Calculated properties

compound & space group & theory & remark & result \\
\hline
Rh2O3 (dirhodium trioxide) & Immm & HSE06, on r2SCAN's cells & - & rate of change of the HSE06 band gap with pressure 25.2 meV per GPa; HSE06 band gap volume deformation potential -4.85 eV \\
Br6 Cs2 Er1 In1 & I4/m & HSE06, on r2SCAN+rVV10's cells & 4f levels left out & rate of change of the HSE06 band gap with pressure -250.0 meV per GPa; derivative of the HSE06 energy gap with respect to the logarithm of the volume 4.66 eV \\